Calculated properties

At the MACE-MPA-0 (machine-learned potential) level, a neutral Yb vacancy in tetragonal YbRu₂Si₂ [I4/mmm] (25-atom cell, from the pure elements) shows a defect formation energy of 4.03 eV.
According to MS2, a Bi atom occupying a Hf lattice site in orthorhombic HfSnS₄ [Imma] (1 in 4) (remark: doubtful: it includes the strain energy of another functional's geometry) has a substitution energy of 4.60 eV.